Simulation summary

HSE gives MoZn (space group #139) (biaxial ε_∥ = +2%, (100) plane) an average DOS within approximately ±0.2 eV of the Fermi level of 0.257 states/eV per atom, an E_strain of 11.12 meV atom⁻¹ and a mean in-plane stress (negative in compression) of 5.772 GPa.
GGA-PBEsol gives ThCuPO (space group #129) (biaxial ε_∥ = -1%, (110) plane) an average DOS within approximately ±0.2 eV of the Fermi level of 0.057 states/eV per atom, an E_strain of 2.677 meV atom⁻¹ and a mean in-plane stress (negative in compression) of -2.707 GPa.
HSE12s gives RuCoCuAl (space group #99) (shear strain of +6.75% between the [001] and [110] directions) (remark: doubtful: the run may have ended in a false, metastable or unconverged electronic or spin state) an average DOS within approximately ±0.2 eV of the Fermi level of 0.273 states/eV per atom, a spin polarization ratio near the Fermi energy of -26.95 % and a largest single-site spin moment (m_max) of 1.858 Bohr magnetons.
r²SCAN+SOC predicts that Pt3Ag5 (space group #65) has an average DOS within approximately ±0.2 eV of the Fermi level of 0.464 states/eV per atom.
GGA-PBEsol predicts that Hf2NiSi2 (space group #12) (biaxial ε_∥ = +1.2%, (001) plane) has an average DOS within approximately ±0.2 eV of the Fermi level of 0.531 states/eV per atom, an E_strain of 3.711 meV atom⁻¹ and a mean in-plane stress (negative in compression) of 3.238 GPa.
rSCAN gives diplatinum silicide (space group #139) (uniaxial [110] strain of +2%) an average DOS within approximately ±0.2 eV of the Fermi level of 0.307 states/eV per atom and a mean Fermi velocity ⟨v_F⟩ of 8.879 10⁵ m/s.
SCAN gives MgScPt2Ga2 (space group P-3m1) an average DOS within approximately ±0.2 eV of the Fermi level of 0.407 states/eV per atom.
PBEsol+SOC gives Fe3Ge2 (space group #166) (two-up, one-down spin sequence) (remark: doubtful) an average DOS within approximately ±0.2 eV of the Fermi level of 1.472 states/eV per atom, a largest single-site spin moment (m_max) of 1.343 Bohr magnetons, a magnitude of the largest atomic orbital magnetic moment of 0.074 Bohr magnetons and an energy difference E − E(ferromagnetic start) of 188.5 meV per Fe atom.
SCAN predicts that LaAg6Si2 (space group #123) has an average DOS within approximately ±0.2 eV of the Fermi level of 0.391 states/eV per atom.
GGA-PBEsol predicts that MoCo3Si5 (space group P3m1) has an average DOS within approximately ±0.2 eV of the Fermi level of 0.233 states/eV per atom.
HSE gives La2PtAs2 (space group #194) (ε_biax = +3% in the (0001) plane, all other strains zero) an average DOS within approximately ±0.2 eV of the Fermi level of 0.047 states/eV per atom.
GGA-PBEsol predicts that LaCuAg3Si2 (space group Amm2) (-1.5% biaxial strain in the (001) plane) has an average DOS within approximately ±0.2 eV of the Fermi level of 0.317 states/eV per atom and a mean in-plane stress (negative in compression) of -1.927 GPa.
HSE predicts that CoNi4 (space group #87) (shear strain of +1.5% between the [110] and [001] directions) has an average DOS within approximately ±0.2 eV of the Fermi level of 0.281 states/eV per atom, a spin polarization ratio near the Fermi energy of -32.04 % and a largest single-site spin moment (m_max) of 2.134 Bohr magnetons.
r²SCAN+D3(BJ)-ATM gives AgTeS2 (space group #31) (pressure: 2 GPa) an average DOS within approximately ±0.2 eV of the Fermi level of 0.211 states/eV per atom.
vdW-DF2 predicts that Ru4IrCo (space group P3m1) has an average DOS within approximately ±0.2 eV of the Fermi level of 0.913 states/eV per atom, a spin polarization ratio near the Fermi energy of -3.17 % and a largest single-site spin moment (m_max) of 1.263 Bohr magnetons.
GGA-PBEsol gives Ta8Co (space group #139) an average DOS within approximately ±0.2 eV of the Fermi level of 0.884 states/eV per atom, a G_Hill of 70.85 GPa, an E_VRH of 191.3 GPa, a C11 of 316.3 GPa, a C12 of 157.8 GPa and a C13 of 169.2 GPa.
GGA-PBEsol predicts that nickel germanide (space group #12) (ε_biax = +1.5% in the (001) plane, all other strains zero) has an average DOS within approximately ±0.2 eV of the Fermi level of 0.414 states/eV per atom, an E_strain of 6.256 meV atom⁻¹ and a mean in-plane stress (negative in compression) of 4.877 GPa.
vdW-DF2 predicts that VCu7 (space group Fm-3m) has an average DOS within approximately ±0.2 eV of the Fermi level of 0.539 states/eV per atom, a spin polarization ratio near the Fermi energy of 12.02 % and a largest single-site spin moment (m_max) of 2.340 Bohr magnetons.
AM05 gives AgCu3Al3 (space group #107) an average DOS within approximately ±0.2 eV of the Fermi level of 0.214 states/eV per atom.
vdW-DF2 predicts that Au2CuZrTe4 (space group I-42m) has an average DOS within approximately ±0.2 eV of the Fermi level of 0.824 states/eV per atom.
rVV10 predicts that Mn3FePt4 (space group #123) (remark: not the ground state) has an average DOS within approximately ±0.2 eV of the Fermi level of 0.649 states/eV per atom, a spin polarization ratio near the Fermi energy of -29.96 %, a G_Hill of 72.13 GPa, an E_VRH of 189.2 GPa, a C11 of 264.6 GPa and a C12 of 78.15 GPa.
EV93 gives Ru3Ni2Cu (space group P4mm) (-2.25% biaxial strain in the (001) plane) an average DOS within approximately ±0.2 eV of the Fermi level of 1.242 states/eV per atom.
SCAN+rVV10 gives InB3PBi3 (space group #25) an average DOS within approximately ±0.2 eV of the Fermi level of 0.199 states/eV per atom.
GGA-PBEsol gives HfMnC (space group P-62m) an average DOS within approximately ±0.2 eV of the Fermi level of 0.513 states/eV per atom.